Relaxed structures from a DFT study of these cases:
- C on O's site with added H near the interface of amorphous SiO2 on amorphous InGaZnO4
- C on O's site near the interface of amorphous SiO2 on amorphous InGaZnO4

They can include metastable forms and reference structures, such as a clean host or a free molecule. Learned potentials proposed many of the starting structures, and made any amorphous part.

A periodic cell (CGa20HIn20O149Si35Zn20, charge -1), relaxed in r2SCAN:
246
Lattice="11 0 0 0 11 0 0 0 26.3236" pbc="T T T"
O 3.799 7.161 0.043
O 7.808 10.331 0.039
O 6.435 4.593 0.103
Si 9.447 10.186 0.177
O 6.881 1.955 0.311
O 1.137 7.653 0.428
O 4.417 2.92 0.526
O 10.128 0.608 0.59
Zn 8.893 2.113 0.569
Zn 0.241 5.835 0.645
O 1.72 2.684 0.654
Ga 6.377 0.272 0.767
O 2.402 10.736 0.918
In 5.273 6.158 1.06
O 9.342 6.04 1.186
O 9.839 9.079 1.287
C 6.395 7.948 1.377
In 1.073 1.001 1.777
Zn 3.126 3.57 1.858
Ga 0.578 8.538 2.078
O 8.944 3.187 2.163
In 8.417 7.613 2.16
O 0.841 4.855 2.257
O 6.351 0.02 2.533
O 4.228 5.199 2.607
Zn 5.226 9.033 2.613
Ga 10.535 3.708 2.909
O 2.179 8.123 2.973
O 0.681 10.263 3.064
O 5.978 2.833 3.182
O 10.498 7.438 3.226
O 3.903 10.324 3.242
O 0.264 2.065 3.346
O 3.04 2.239 3.271
Zn 7.796 2.361 3.487
Zn 3.503 6.863 3.634
In 4.865 1.107 3.703
Ga 5.575 4.51 3.772
Ga 2.332 9.759 3.942
O 7.069 5.597 3.959
Zn 0.664 5.976 3.955
O 7.998 8.622 4.042
O 5.035 7.885 4.294
Zn 7.284 10.365 4.257
O 8.552 0.825 4.429
O 10.263 4.516 4.593
In 10.706 0.577 4.723
Ga 2.569 2.191 5.048
O 2.326 6.079 4.955
Zn 6.747 7.278 5.037
In 9.819 8.234 5.035
O 1.884 0.491 5.238
O 5.739 10.813 5.389
O 4.821 4.688 5.455
In 8.363 4.904 5.507
O 2.648 8.975 5.64
O 4.378 2.05 5.665
O 7.278 3.111 5.657
Zn 4.769 9.008 5.902
O 10.786 9.824 5.858
O 8.565 6.895 6.095
O 1.911 3.517 6.164
O 0.159 6.991 6.16
Zn 10.94 3.668 6.343
Ga 3.167 4.96 6.258
O 10.261 1.842 6.377
In 8.104 1.349 6.536
Ga 1.89 7.499 6.47
Ga 5.611 3.457 6.697
Ga 4.734 0.679 6.937
O 6.183 7.844 6.971
O 8.25 10.346 7.128
In 2.01 10.45 7.168
O 9.507 4.707 7.382
O 3.013 6.367 7.426
Ga 9.999 6.598 7.591
O 4.286 9.995 7.572
O 6.128 1.663 7.668
O 6.631 4.829 7.686
Zn 10.097 9.834 7.711
O 3.009 1.182 7.842
Ga 7.53 8.787 7.803
O 4.04 3.883 7.858
O 1.615 8.596 8.177
Zn 10.475 1.672 8.416
Ga 2.544 2.836 8.388
Zn 5.733 6.535 8.403
O 9.238 8.149 8.375
O 0.415 0.002 8.493
O 8.575 2.175 8.488
Ga 7.994 3.951 8.634
O 0.712 3.207 8.72
O 0.366 6.137 8.838
In 2.33 6.903 9.377
Ga 6.618 1.372 9.515
O 4.393 7.569 9.527
O 6.862 9.192 9.482
Ga 10.85 4.59 9.641
In 4.729 9.58 9.662
Zn 4.842 4.039 9.781
O 6.618 3.231 9.931
O 9.002 4.767 9.986
Zn 1.009 9.587 9.967
O 5.047 0.57 10.083
O 3.18 2.894 10.206
O 6.38 6.122 10.42
O 3.569 5.462 10.562
O 7.759 0.69 10.816
In 8.411 9.602 10.784
O 2.833 10.052 10.796
O 10.381 10.265 10.842
In 3.258 1.041 11.116
O 1.448 7.913 11.078
Ga 8.006 5.803 11.215
O 0.621 4.885 11.309
Ga 4.839 6.681 11.307
O 9.879 2.44 11.406
Zn 2.44 4.163 11.491
O 9.055 7.245 11.63
Ga 10.685 0.821 11.818
In 7.833 2.641 11.76
O 1.371 1.539 12.036
O 4.802 8.424 12.086
In 0.194 6.835 12.314
O 5.818 2.464 12.412
Zn 10.665 3.764 12.597
O 7.682 4.603 12.577
In 2.751 8.859 12.723
O 7.615 9.436 12.706
O 4.659 5.673 13.071
O 3.705 1.09 13.194
O 2.556 4.116 13.445
O 2.256 6.806 13.384
O 10.015 10.997 13.398
Zn 8.571 7.895 13.477
Ga 5.826 9.171 13.508
Zn 8.007 0.181 13.556
Si 5.233 1.505 13.616
O 10.283 5.437 13.611
O 6.048 0.092 13.712
O 10.461 8.323 13.681
O 1.44 10.063 13.807
In 6.063 4.193 13.908
Si 3.204 5.579 13.879
O 8.324 2.063 13.969
In 1.991 2.032 14.05
Si 10.893 9.812 14.146
O 10.953 2.664 14.159
O 6.782 7.787 14.42
O 4.186 9.216 14.549
O 5.265 2.507 14.86
Si 9.547 2.507 14.96
Si 9.835 5.413 15.164
O 8.749 6.605 15.436
O 9.169 3.986 15.534
O 6.415 5.328 15.531
O 3.504 5.629 15.473
Si 7.107 6.737 15.633
O 10.367 9.951 15.694
O 2.18 2.052 16.039
O 0.149 5.668 16.062
Si 4.161 9.724 16.099
O 9.81 1.497 16.191
O 5.445 10.673 16.349
O 2.841 10.546 16.518
O 7.95 10.778 16.575
Si 9.56 10.969 16.652
Si 3.682 5.151 17.013
O 4.462 3.761 17.085
O 6.76 7.416 17.062
O 4.335 8.504 17.138
Si 2.575 1.018 17.179
Si 6.579 0.234 17.328
O 6.4 1.836 17.527
O 2.181 5.034 17.639
Si 0.655 5.558 17.578
Si 5.371 7.526 17.893
Si 5.03 2.586 18.008
O 4.557 6.139 17.968
O 3.875 1.453 18.068
O 0.578 7.053 18.216
O 10.048 10.724 18.166
O 1.398 0.886 18.278
O 10.663 4.589 18.416
O 6.532 10.571 18.814
Si 10.996 0.723 19.018
O 10.169 2.099 19.134
O 5.828 8.093 19.358
O 5.352 3.229 19.474
O 2.588 8.143 19.574
Si 10.387 3.596 19.657
Si 1.119 7.458 19.671
Si 5.909 9.617 19.947
O 4.367 9.981 20.306
O 3.122 4.254 20.434
O 0.143 8.516 20.412
O 0.244 0.144 20.499
O 9.076 4.042 20.504
O 1.222 6.127 20.571
O 0.66 3.579 20.651
Si 4.683 3.99 20.719
Si 3.314 8.878 20.828
O 5.339 5.45 21.035
Si 1.724 4.691 21.093
Si 0.597 9.802 21.301
O 6.718 9.772 21.346
O 4.003 7.731 21.742
O 2.172 9.666 21.653
O 4.828 3.075 22.047
Si 8.715 4.098 22.075
Si 4.966 6.519 22.199
O 7.421 3.205 22.419
O 8.441 5.635 22.484
O 1.837 4.8 22.69
O 6.349 7.183 22.689
O 10.841 9.847 22.705
O 6.093 0.938 22.772
Si 6.797 10.493 22.809
O 9.989 3.644 22.946
Si 6.045 2.539 22.959
O 8.822 8.19 22.974
Si 7.855 6.925 23.199
O 8.372 10.724 23.153
O 4.235 5.714 23.416
Si 9.478 9.589 23.476
Si 2.734 5.308 23.931
O 6.095 9.668 24.036
O 5.763 2.928 24.492
Si 10.401 3.627 24.512
O 2.072 6.663 24.538
O 0.615 2.574 24.633
O 7.723 6.766 24.819
O 2.789 4.01 24.927
O 2.751 1.133 25.009
O 9.859 9.594 25.044
H 5.25 10.472 25.034
O 10.649 5.075 25.208
O 2.73 9.274 25.159
O 9.011 3.187 25.299
Si 2.064 2.599 25.39
Si 2.448 7.725 25.74
In 6.608 8.47 25.657
Si 3.08 10.739 25.82
O 4.828 10.761 25.936
In 8.44 5.136 25.979
Si 5.796 3.101 26.113

A periodic cell (CGa20HIn20O149Si35Zn20, charge +5), relaxed in r2SCAN:
246
Lattice="11 0 0 0 11 0 0 0 26.3236" pbc="T T T"
O 4.268 7.136 0.008
O 6.836 1.515 0.113
O 7.524 9.458 0.144
Si 9.18 9.889 0.209
O 4.769 3.175 0.408
Zn 0.405 5.609 0.453
O 1.567 7.313 0.541
Ga 6.291 10.877 0.621
Zn 8.767 2.009 0.696
O 2.106 2.37 0.704
O 9.521 5.983 0.694
O 2.092 10.243 0.768
In 5.365 5.092 0.855
H 4.295 7.622 0.853
O 10.183 8.846 0.961
O 9.084 0.177 1.205
Ga 1.051 8.701 1.811
Zn 2.365 3.782 1.995
In 9.16 7.353 2.07
In 1.872 0.87 2.182
O 8.802 3.174 2.23
O 0.692 4.683 2.225
C 6.327 6.397 2.36
O 6.225 10.57 2.405
O 3.887 4.933 2.483
O 7.468 6.037 2.713
O 2.941 8.347 2.764
Zn 4.732 9.24 2.816
Zn 8.198 10.626 2.92
Ga 10.434 3.488 2.958
O 5.673 7.302 3.007
O 0.255 1.837 3.142
O 0.041 7.413 3.125
O 0.838 10.097 3.114
O 5.809 2.439 3.226
O 3.539 10.929 3.21
Zn 3.302 6.589 3.351
O 8.456 8.801 3.409
Zn 7.684 2.619 3.651
O 2.888 2.665 3.672
Ga 4.507 3.601 3.713
In 5.326 0.61 4.128
Zn 0.591 5.75 4.123
Ga 2.355 9.822 4.173
O 8.414 0.857 4.387
O 10.188 4.405 4.597
In 10.661 0.605 4.724
Zn 6.929 8.198 4.685
O 5.532 9.537 4.732
O 2.37 6.003 4.898
In 9.979 8.213 4.851
O 1.798 0.397 5.346
O 4.781 4.448 5.329
O 8.3 7.032 5.319
Ga 2.661 2.017 5.465
O 7.348 3.214 5.542
O 2.793 8.838 5.636
In 8.259 5.073 5.716
O 4.461 1.579 5.785
O 10.706 9.825 5.792
O 0.127 6.878 6.065
Ga 3.242 4.94 6.31
O 10.262 1.82 6.398
O 1.924 3.531 6.353
Ga 1.881 7.418 6.446
Zn 4.7 8.874 6.403
In 8.164 1.393 6.55
Zn 10.896 3.661 6.466
Ga 5.716 3.503 6.737
O 6.218 7.887 7.09
O 8.194 10.433 7.246
In 1.98 10.39 7.306
O 9.54 4.871 7.352
O 3.118 6.405 7.382
O 6.762 4.915 7.536
O 6.213 1.778 7.578
Ga 4.541 0.92 7.738
Ga 10.238 6.609 7.731
Zn 10.064 9.807 7.664
O 4.142 10.115 7.744
O 2.729 1.368 7.777
O 4.116 3.859 7.838
O 1.463 8.48 7.999
Ga 7.507 8.88 7.962
O 9.214 8.069 8.105
Ga 2.396 3.05 8.416
O 8.572 2.28 8.51
Zn 5.751 6.644 8.54
O 0.359 10.927 8.542
Zn 10.426 1.609 8.606
Ga 7.986 4.072 8.73
O 0.547 3.231 8.779
O 0.539 6.028 8.862
In 2.335 7.044 9.415
Ga 6.748 1.54 9.486
O 4.345 7.708 9.536
O 4.966 0.801 9.663
O 6.901 9.249 9.657
Ga 10.803 4.605 9.809
O 6.598 3.378 9.886
Zn 4.803 4.105 9.912
O 8.984 5.037 9.942
In 4.79 9.665 9.97
O 3.085 3.035 10.178
Zn 0.881 9.8 10.226
O 6.309 6.192 10.427
O 3.524 5.559 10.555
O 2.825 10.228 10.799
O 7.612 0.788 10.884
O 10.253 10.58 10.88
In 3.103 1.222 11.149
O 1.361 8.086 11.056
In 8.351 9.767 11.099
Ga 7.947 5.936 11.279
O 9.736 2.663 11.432
O 0.551 5.03 11.416
Ga 4.781 6.766 11.371
Zn 2.368 4.301 11.54
O 8.953 7.419 11.683
Ga 10.552 1.07 11.983
O 1.252 1.784 12.036
In 7.706 2.662 11.956
O 4.784 8.594 12.027
O 5.616 2.537 12.28
In 0.145 6.999 12.393
O 7.564 4.692 12.577
Zn 10.523 3.957 12.709
In 2.697 9.007 12.816
O 7.607 9.568 13.005
O 4.566 5.797 13.063
O 3.554 1.176 13.176
O 2.19 6.936 13.352
O 9.878 0.149 13.476
Si 5.092 1.602 13.543
O 2.47 4.235 13.462
O 5.907 0.2 13.637
Zn 8.525 7.944 13.635
Ga 5.754 9.256 13.585
O 10.176 5.626 13.674
O 10.42 8.493 13.708
O 1.343 10.288 13.713
In 5.949 4.316 13.946
Si 3.112 5.697 13.894
Zn 7.861 0.241 14.091
In 1.878 2.164 14.108
O 8.181 2.182 14.077
O 10.808 2.754 14.171
Si 10.83 9.99 14.178
O 6.563 7.713 14.318
O 4.046 9.244 14.511
O 5.155 2.608 14.772
Si 9.432 2.652 15.046
Si 9.725 5.576 15.238
O 8.609 6.771 15.425
O 3.425 5.72 15.466
O 9.07 4.141 15.571
O 6.367 5.335 15.601
Si 6.946 6.797 15.619
O 10.412 10.129 15.749
O 2.022 2.13 16.079
Si 3.999 9.74 16.087
O 0.006 5.832 16.158
O 5.38 10.578 16.217
O 9.699 1.646 16.273
O 7.899 10.842 16.347
O 2.719 10.627 16.465
Si 9.511 0.092 16.683
O 4.357 3.751 16.988
Si 3.561 5.132 16.984
O 6.548 7.546 16.979
O 4.097 8.51 17.115
Si 6.496 0.201 17.182
Si 2.43 1.068 17.198
O 6.289 1.792 17.343
O 2.061 4.965 17.575
Si 0.577 5.591 17.642
Si 5.168 7.533 17.834
Si 4.956 2.568 17.885
O 4.423 6.118 17.938
O 3.777 1.464 18.034
O 9.85 10.842 18.228
O 1.242 0.925 18.288
O 0.638 7.052 18.336
O 10.585 4.624 18.492
O 6.479 10.499 18.634
Si 10.874 0.762 19.109
O 10.047 2.142 19.33
O 5.406 3.218 19.314
O 5.667 8.044 19.291
O 2.671 8.107 19.707
Si 10.364 3.654 19.758
Si 1.195 7.434 19.785
Si 5.911 9.559 19.809
O 3.147 4.206 20.248
O 4.453 9.981 20.407
O 0.206 0.102 20.546
Si 4.712 3.99 20.524
O 0.209 8.476 20.53
O 0.694 3.552 20.666
O 9.182 4.257 20.743
O 1.298 6.101 20.697
O 5.322 5.468 20.852
Si 3.393 8.884 20.934
Si 1.814 4.622 21.031
O 6.918 9.6 21.073
Si 0.645 9.793 21.366
O 2.229 9.685 21.734
O 4.881 3.129 21.894
O 4.098 7.728 21.886
O 6.248 0.933 22.117
Si 5.069 6.455 22.088
Si 8.852 4.016 22.287
Si 6.846 10.474 22.428
O 7.462 3.262 22.524
O 6.539 7.029 22.507
O 2.071 4.589 22.634
Si 6.085 2.418 22.672
O 10.898 9.791 22.8
O 8.379 10.693 22.919
O 10.092 3.303 23.037
O 8.649 5.449 23.209
O 8.88 8.138 23.299
O 4.482 5.565 23.377
Si 7.87 6.895 23.375
Si 9.471 9.665 23.47
O 5.965 9.806 23.62
Si 3.047 4.92 23.834
O 5.696 2.392 24.253
Si 10.661 3.208 24.549
O 0.878 2.161 24.705
O 2.434 6.155 24.746
O 3.068 3.59 24.791
O 7.337 6.836 24.95
O 2.834 8.901 25.028
O 9.691 10.061 25.04
O 10.975 4.714 25.11
In 6.108 8.514 25.093
O 3.092 0.78 25.187
Si 2.347 2.247 25.393
O 9.332 2.855 25.446
In 8.712 4.981 25.472
Si 2.66 7.42 25.662
Si 6.006 2.772 25.766
O 6.873 4.175 25.923
Si 3.158 10.299 25.854
O 4.764 9.982 26.302

A periodic cell (CGa20HIn20O149Si35Zn20, charge +5), relaxed in r2SCAN:
246
Lattice="11 0 0 0 11 0 0 0 26.3236" pbc="T T T"
O 6.84 1.613 0.059
O 7.5 9.416 0.106
O 4.718 10.099 0.133
Si 9.153 9.862 0.193
O 4.889 3.374 0.414
Zn 0.503 5.691 0.423
O 1.7 7.333 0.557
Ga 6.402 10.921 0.576
Zn 8.801 2.035 0.742
O 2.164 2.405 0.737
O 9.61 6.034 0.705
O 2.073 10.29 0.779
In 5.153 5.347 0.864
O 10.188 8.876 0.968
O 8.962 0.174 1.156
Ga 1.091 8.707 1.837
Zn 2.313 3.823 2.068
In 9.195 7.379 2.099
In 1.843 0.921 2.219
O 8.754 3.232 2.236
O 0.655 4.723 2.208
Zn 4.463 9.496 2.193
O 6.206 10.564 2.35
C 6.307 6.395 2.432
O 3.843 4.963 2.512
O 7.5 6.101 2.638
O 2.928 8.423 2.778
Zn 8.154 10.631 2.947
Ga 10.395 3.546 2.963
O 0.19 1.872 3.107
O 0.073 7.456 3.136
O 0.849 10.136 3.129
O 5.785 2.401 3.225
O 5.635 7.177 3.2
O 3.537 10.987 3.184
Zn 3.483 6.709 3.429
O 8.478 8.826 3.414
Zn 7.652 2.631 3.659
O 2.856 2.686 3.689
Ga 4.501 3.588 3.7
In 5.346 0.557 4.145
Zn 0.642 5.789 4.117
Ga 2.394 9.841 4.171
O 8.427 0.879 4.376
O 10.2 4.461 4.595
Zn 6.909 8.235 4.637
In 10.67 0.616 4.716
O 2.421 6.068 4.888
In 9.975 8.228 4.883
O 5.673 9.657 4.892
O 1.81 0.419 5.332
O 4.783 4.447 5.314
O 8.284 7.049 5.288
Ga 2.673 2.036 5.506
O 7.355 3.225 5.542
In 8.238 5.103 5.745
O 2.826 8.875 5.651
O 4.477 1.607 5.784
O 10.706 9.848 5.809
O 0.154 6.893 6.063
Ga 3.256 4.966 6.3
O 10.271 1.842 6.386
O 1.924 3.572 6.351
Zn 10.896 3.69 6.439
Ga 1.911 7.444 6.443
Zn 4.75 8.923 6.428
In 8.17 1.396 6.546
Ga 5.712 3.491 6.723
O 6.222 7.874 7.134
In 1.981 10.401 7.297
O 8.213 10.461 7.306
O 9.552 4.891 7.351
O 3.119 6.412 7.396
O 6.766 4.901 7.537
O 6.222 1.775 7.582
Ga 4.543 0.93 7.737
O 2.73 1.4 7.735
Ga 10.263 6.622 7.728
Zn 10.077 9.825 7.691
O 4.124 3.87 7.837
O 4.127 10.129 7.777
O 1.466 8.491 8.002
Ga 7.516 8.885 7.963
O 9.227 8.077 8.089
Ga 2.401 3.072 8.414
O 8.582 2.285 8.507
Zn 10.441 1.629 8.582
Zn 5.754 6.655 8.57
O 0.381 10.948 8.553
Ga 7.983 4.066 8.736
O 0.557 3.244 8.787
O 0.539 6.042 8.883
In 2.337 7.05 9.419
Ga 6.755 1.534 9.482
O 4.341 7.71 9.564
O 4.964 0.81 9.668
O 6.902 9.234 9.667
Ga 10.802 4.611 9.812
O 6.602 3.37 9.897
Zn 4.807 4.109 9.905
O 8.98 5.027 9.95
In 4.793 9.67 9.975
O 3.09 3.033 10.177
Zn 0.895 9.8 10.229
O 6.301 6.175 10.444
O 3.521 5.555 10.562
O 2.831 10.228 10.812
O 7.611 0.778 10.884
O 10.255 10.558 10.884
O 1.365 8.084 11.07
In 8.35 9.755 11.1
In 3.115 1.223 11.152
Ga 7.944 5.921 11.289
O 9.734 2.648 11.444
O 0.545 5.02 11.426
Ga 4.773 6.761 11.383
Zn 2.365 4.297 11.54
O 8.953 7.401 11.694
Ga 10.552 1.054 11.978
O 1.253 1.768 12.036
In 7.705 2.65 11.957
O 4.784 8.588 12.042
O 5.62 2.519 12.297
In 0.144 6.987 12.399
O 7.566 4.678 12.589
Zn 10.52 3.944 12.718
In 2.697 8.997 12.82
O 7.606 9.555 13.007
O 4.562 5.787 13.075
O 3.557 1.161 13.182
O 2.187 6.924 13.36
O 9.881 0.137 13.479
O 2.469 4.22 13.464
Si 5.093 1.585 13.56
Zn 8.524 7.931 13.642
Ga 5.753 9.241 13.595
O 5.904 0.182 13.668
O 10.181 5.611 13.692
O 10.418 8.479 13.715
O 1.344 10.275 13.724
In 5.945 4.299 13.948
Si 3.106 5.684 13.9
Zn 7.864 0.226 14.084
In 1.873 2.145 14.102
O 8.178 2.162 14.083
O 10.806 2.742 14.185
Si 10.83 9.976 14.181
O 6.567 7.704 14.332
O 4.047 9.219 14.525
O 5.157 2.592 14.787
Si 9.427 2.631 15.053
Si 9.717 5.555 15.249
O 8.604 6.75 15.439
O 3.408 5.706 15.476
O 9.059 4.119 15.58
O 6.355 5.32 15.605
Si 6.941 6.78 15.628
O 10.409 10.112 15.753
O 2.027 2.105 16.072
Si 3.997 9.705 16.1
O 10.987 5.803 16.187
O 9.688 1.624 16.281
O 5.38 10.533 16.256
O 7.898 10.806 16.378
O 2.717 10.597 16.469
Si 9.508 0.068 16.691
O 4.342 3.727 16.978
Si 3.547 5.109 16.987
O 6.538 7.521 16.992
O 4.079 8.473 17.129
Si 6.498 0.164 17.213
Si 2.433 1.043 17.189
O 6.29 1.758 17.354
O 2.049 4.941 17.588
Si 0.566 5.566 17.666
Si 5.157 7.501 17.844
Si 4.952 2.544 17.867
O 3.779 1.437 18.028
O 4.415 6.083 17.951
O 9.861 10.813 18.234
O 1.25 0.907 18.282
O 0.627 7.03 18.357
O 10.582 4.607 18.54
O 6.482 10.476 18.678
Si 10.888 0.735 19.105
O 10.062 2.112 19.333
O 5.391 3.208 19.295
O 5.654 8.011 19.304
O 2.662 8.073 19.73
Si 10.347 3.618 19.787
Si 1.18 7.412 19.805
Si 5.902 9.521 19.837
O 3.108 4.174 20.236
O 4.442 9.944 20.431
O 0.235 0.086 20.543
Si 4.674 3.957 20.502
O 0.201 8.461 20.55
O 0.652 3.545 20.738
O 1.278 6.084 20.723
O 9.12 4.159 20.756
O 5.29 5.424 20.865
Si 3.384 8.846 20.957
Si 1.797 4.607 21.051
O 6.878 9.529 21.129
Si 0.651 9.781 21.376
O 2.228 9.65 21.761
O 4.84 3.06 21.85
O 4.082 7.682 21.915
Si 5.067 6.419 22.097
O 6.185 0.84 22.176
Si 8.795 3.955 22.304
O 6.54 6.99 22.495
Si 6.812 10.389 22.495
O 7.389 3.216 22.588
O 2.108 4.589 22.646
Si 6.012 2.343 22.658
O 10.896 9.821 22.803
O 8.353 10.669 22.928
O 10.027 3.252 23.083
O 8.636 5.425 23.165
O 8.922 8.116 23.232
Si 7.893 6.899 23.329
O 4.534 5.511 23.414
Si 9.468 9.654 23.459
O 6.002 9.701 23.726
Si 3.046 4.948 23.866
O 5.531 2.336 24.229
Si 10.65 3.247 24.576
H 6.433 4.673 24.618
O 2.448 6.206 24.737
O 0.848 2.187 24.764
O 3.051 3.625 24.84
O 7.412 6.813 24.917
O 2.906 8.946 25.048
O 9.681 10.034 25.032
O 0.014 4.771 25.061
O 3.072 0.82 25.179
In 5.976 8.368 25.196
Si 2.328 2.277 25.425
O 6.818 4.255 25.413
O 9.341 2.982 25.54
In 8.83 5.115 25.453
Si 5.944 2.788 25.691
Si 2.835 7.44 25.686
Si 3.137 10.35 25.868
O 4.435 7.164 26.164

A periodic cell (CGa20HIn20O149Si35Zn20, charge +5), relaxed in r2SCAN:
246
Lattice="11 0 0 0 11 0 0 0 26.3236" pbc="T T T"
O 7.481 9.369 0.109
O 6.743 1.537 0.169
Si 9.13 9.816 0.171
O 4.633 10.037 0.178
O 4.69 3.295 0.42
Zn 0.508 5.604 0.358
O 1.7 7.272 0.607
Ga 6.325 10.83 0.563
Zn 8.714 1.982 0.659
O 2.06 2.326 0.656
In 5.286 5.266 0.77
O 9.622 5.832 0.761
O 2 10.22 0.754
O 10.168 8.807 0.932
O 9.005 0.126 1.145
Ga 1.061 8.68 1.814
Zn 2.441 3.769 1.892
In 9.199 7.29 2.009
Zn 4.392 9.432 2.136
In 1.804 0.875 2.165
O 8.802 3.137 2.2
O 0.758 4.661 2.193
C 6.299 6.407 2.381
O 6.205 10.46 2.368
O 3.9 4.956 2.471
O 7.464 6.135 2.764
O 2.867 8.391 2.797
Ga 10.437 3.519 2.888
Zn 8.188 10.614 2.888
O 5.588 7.273 3.041
O 0.235 1.863 3.142
O 0.023 7.415 3.135
O 0.813 10.103 3.133
O 5.807 2.373 3.212
O 3.508 10.947 3.151
Zn 3.425 6.65 3.338
O 8.506 8.757 3.371
Zn 7.68 2.562 3.607
O 2.901 2.664 3.619
Ga 4.532 3.588 3.648
Zn 0.674 5.744 4.016
In 5.315 0.537 4.098
Ga 2.373 9.817 4.164
Zn 6.81 8.361 4.257
O 8.435 0.813 4.37
O 10.168 4.477 4.524
In 10.672 0.606 4.711
In 9.954 8.22 4.848
O 2.401 6.057 4.872
O 5.725 9.708 4.978
O 1.804 0.401 5.344
O 4.787 4.423 5.289
Ga 2.682 2.023 5.398
O 8.02 7.078 5.435
O 7.359 3.186 5.497
In 8.32 5.009 5.653
O 2.854 8.874 5.651
O 4.453 1.558 5.773
O 10.64 9.839 5.793
O 0.105 6.909 6.035
O 1.948 3.526 6.318
Ga 3.262 4.947 6.277
H 7.433 7.313 6.252
O 10.264 1.847 6.371
Ga 1.906 7.429 6.391
In 8.172 1.382 6.531
Zn 10.937 3.668 6.471
Zn 4.816 8.892 6.453
Ga 5.726 3.495 6.701
O 6.359 7.867 7.195
O 9.574 4.899 7.303
In 2.036 10.387 7.305
O 3.124 6.41 7.358
O 8.254 10.52 7.449
O 6.796 4.901 7.492
O 6.233 1.787 7.558
Ga 4.571 0.914 7.723
Ga 10.29 6.617 7.736
Zn 10.13 9.8 7.692
O 2.765 1.349 7.83
O 4.133 3.87 7.817
O 4.187 10.098 7.79
O 1.458 8.471 7.96
O 9.239 8.068 8.072
Ga 7.564 8.956 8.097
Ga 2.425 3.047 8.399
O 8.594 2.3 8.497
O 0.416 10.939 8.544
Zn 10.443 1.603 8.576
Zn 5.795 6.647 8.61
O 0.568 3.235 8.75
Ga 7.995 4.08 8.716
O 0.572 6.013 8.861
In 2.362 7.056 9.389
Ga 6.792 1.55 9.47
O 4.371 7.724 9.544
O 5.013 0.809 9.664
Ga 10.822 4.59 9.811
O 6.924 9.232 9.776
O 6.616 3.389 9.878
Zn 4.819 4.112 9.896
O 9.004 5.06 9.913
In 4.81 9.682 10.009
O 3.105 3.057 10.17
Zn 0.92 9.828 10.242
O 6.327 6.188 10.462
O 3.548 5.575 10.555
O 2.855 10.248 10.833
O 7.647 0.814 10.89
O 10.287 10.614 10.873
O 1.39 8.098 11.039
In 3.144 1.248 11.143
In 8.394 9.814 11.171
Ga 7.982 5.941 11.286
O 9.765 2.696 11.427
O 0.571 5.04 11.412
Ga 4.792 6.771 11.396
Zn 2.392 4.319 11.54
O 8.98 7.426 11.692
Ga 10.584 1.104 11.98
O 1.286 1.807 12.031
In 7.731 2.674 11.96
O 4.801 8.597 12.055
O 5.643 2.544 12.293
In 0.173 7.014 12.379
O 7.595 4.699 12.584
Zn 10.551 3.977 12.719
In 2.722 9.029 12.844
O 4.584 5.798 13.078
O 7.639 9.577 13.063
O 3.58 1.187 13.176
O 2.215 6.952 13.355
O 9.895 0.166 13.458
O 2.48 4.251 13.465
Si 5.116 1.609 13.556
Ga 5.779 9.255 13.613
O 5.923 0.203 13.662
O 10.191 5.647 13.668
Zn 8.555 7.936 13.651
O 10.448 8.511 13.69
O 1.362 10.312 13.73
Si 3.127 5.707 13.906
In 5.976 4.322 13.958
Zn 7.868 0.258 14.137
In 1.904 2.171 14.106
O 8.202 2.19 14.084
O 10.83 2.757 14.168
Si 10.841 10.008 14.171
O 6.583 7.701 14.327
O 4.077 9.258 14.542
O 5.182 2.614 14.786
Si 9.457 2.657 15.049
Si 9.752 5.585 15.234
O 8.636 6.777 15.441
O 3.439 5.73 15.479
O 9.099 4.149 15.569
O 6.398 5.332 15.617
Si 6.969 6.798 15.636
O 10.393 10.13 15.736
O 2.055 2.145 16.075
O 0.051 5.83 16.133
Si 4.022 9.75 16.12
O 9.719 1.646 16.272
O 5.398 10.589 16.281
O 7.901 10.861 16.401
O 2.739 10.639 16.479
Si 9.52 0.096 16.695
O 4.37 3.759 16.995
Si 3.579 5.144 16.998
O 6.567 7.555 16.99
O 4.11 8.513 17.139
Si 2.449 1.085 17.201
Si 6.507 0.212 17.258
O 6.298 1.805 17.415
O 2.081 4.987 17.598
Si 0.588 5.594 17.631
Si 4.956 2.591 17.922
Si 5.189 7.54 17.853
O 4.454 6.12 17.951
O 3.78 1.484 18.057
O 9.88 10.83 18.23
O 1.251 0.944 18.274
O 0.604 7.056 18.324
O 10.584 4.617 18.452
O 6.493 10.513 18.718
Si 10.891 0.774 19.101
O 10.047 2.143 19.297
O 5.366 3.267 19.349
O 5.68 8.049 19.311
Si 10.369 3.652 19.725
O 2.629 8.066 19.719
Si 1.13 7.443 19.782
Si 5.871 9.56 19.864
O 3.166 4.375 20.345
O 4.379 9.969 20.375
O 0.235 0.143 20.544
O 0.158 8.523 20.486
O 0.719 3.555 20.609
Si 4.717 4.037 20.584
O 9.176 4.235 20.7
O 1.174 6.125 20.719
O 5.425 5.471 20.947
Si 3.347 8.86 20.934
Si 1.763 4.673 21.059
O 6.772 9.559 21.208
Si 0.617 9.812 21.355
O 2.189 9.651 21.747
O 4.84 3.114 21.917
O 4.08 7.72 21.886
Si 8.812 3.968 22.233
Si 5.03 6.447 22.158
O 6.101 0.873 22.283
O 7.435 3.178 22.445
Si 6.74 10.428 22.573
Si 6.035 2.407 22.718
O 1.935 4.625 22.672
O 6.431 7.048 22.771
O 10.841 9.829 22.768
O 10.051 3.246 22.981
O 8.3 10.668 22.958
O 8.601 5.396 23.13
O 8.882 8.102 23.197
O 4.369 5.533 23.377
Si 7.905 6.852 23.402
Si 9.423 9.637 23.439
O 5.952 9.77 23.843
Si 2.949 4.882 23.861
O 5.69 2.499 24.304
Si 10.594 3.148 24.5
O 0.792 2.081 24.676
O 2.998 3.495 24.728
O 2.383 6.058 24.873
O 7.548 6.789 25.021
O 9.665 9.981 25.015
O 3.015 0.713 25.13
O 10.928 4.645 25.076
In 5.996 8.248 25.117
O 2.867 8.841 25.054
Si 2.268 2.175 25.341
O 9.255 2.803 25.387
In 8.715 4.943 25.512
Si 2.834 7.346 25.727
Si 5.949 2.835 25.839
Si 3.081 10.262 25.847
O 6.863 4.202 26.028
O 4.455 7.095 26.142
